Simulation summary

(V_O + F) complex near the interface of a HfO2/SiO2 stack on a Si(001) substrate (model 2), 0.0 Å into the Si from interface 1, the upper (001) face of Si against SiO2 | DFT-r2SCAN (remark: one site in one model; not checked against measurements) | F binding energy at fixed charge state q = 0 (free-atom reference, positive = bound) 4.14 eV | energy required to remove F as a free atom with EF at the top of the Si valence band 4.85 eV | F binding energy with respect to the isolated atom, Fermi energy at the centre of the Si band gap (positive if binding is favourable) 4.47 eV | E_bind (isolated F atom reference, EF = E_CBM(Si), > 0 if bound) 4.48 eV
F-decorated O vacancy near the interface of amorphous La2O3 on amorphous SiO2, 2.4 Å into the amorphous La2O3 from interface 1 | DFT-r2SCAN (remark: one site in one model; a lower electronic state wasn't relaxed; includes a wider rearrangement of the stack; not checked against measurements) | dissociation energy for release of a free F atom, EF = E_CBM of a-La2O3 7.13 eV
V_O–F complex near the Al2SiO5/GaN(0001) interface, 0.8 Å into the amorphous Al2SiO5 from interface 1, the Ga face, (0001), of GaN against Al2SiO5 | HISS (remark: one site in one model; a lower structure may be missing; not checked against measurements) | binding energy (BE) relative to gas-phase atomic F (EF − E_VBM = 0 in GaN, positive means bound) 3.41 eV | binding energy with respect to free atomic fluorine for a mid-gap Fermi level in GaN (positive means favourable) 5.43 eV
V_O with added F near the a-HfO2/a-SiO2 interface (model 2), 0.3 Å into the amorphous HfO2 from interface 1 | HISS (remark: one site in one model; a lower structure may be missing; not checked against measurements) | fluorine binding energy (positive when bound, relative to the free atom) for EF at the top of the valence band of amorphous HfO2 2.04 eV | fluorine binding energy (positive when bound, relative to the free atom) for a midgap Fermi level in amorphous HfO2 5.22 eV